First-principles data

aqueous cleavage of the In-O bond of In(OH)2(H2O)-OGa(OH)2(H2O) (a cluster model of an oxide of In, Ga, Zn or Sn, such as IGZO or ITO) by HCl, 3 further explicit waters, etchant at 1 mol/L, its parts already together, a path on which the metal first binds the new group | B3LYP-D4/C-PCM (remark: this method missed its lab check; the metal has fewer neighbors than in many solids, so may react far more easily than its film; the metal may hold too few waters; ωB97M-V's barriers on metals are below measured ones; forms with a further bridge, which can be much lower, were left out) | free energy rise between the two structures that determine the ωB97M-V barrier (25 °C): 34.6 kJ mol⁻¹
reaction Si(OH)$_3$-OH + H2O (Si–O cleavage, aq), 3 further explicit waters, in pure water, associative path | B3LYP-D4/C-PCM (remark: this method missed its lab check) | free energy rise between the two structures that determine the ωB97M-V barrier (25 °C): 92.9 kJ mol⁻¹